Q: What does HSE06 on r²SCAN geometries give for an In atom (neighbours O at 2.07, 2.19, 2.22, 2.29 and 2.38 Å; nearest metal Ga at 2.84 Å; 1.95 Å from the defect) with the most spin in its sphere at an O vacancy (charge +1; the missing O was bonded to 1 In, 1 Ga and 1 Zn; nearest metals Ga at 1.6 Å, Zn at 1.8 Å, In at 2.0 Å, Zn at 3.4 Å and In at 3.4 Å) in a-InGaZnO4 (cooling rate 3 K/ps) (remark: not checked against measurements; a learned potential made the glass; this method's Ga and In couplings were 30 to 70% too small in two measured radicals; the isotropic part lacks core polarization; this form is never the stable one in HSE06)?
A: The ¹¹⁵In isotropic hyperfine coupling constant is 2605 MHz, the principal value of A(¹¹⁵In) with the smallest magnitude is 2543 MHz, the ¹¹⁵In hyperfine coupling tensor principal component (intermediate in magnitude) is 2545 MHz and the principal ¹¹⁵In hyperfine coupling constant of greatest magnitude is 2728 MHz.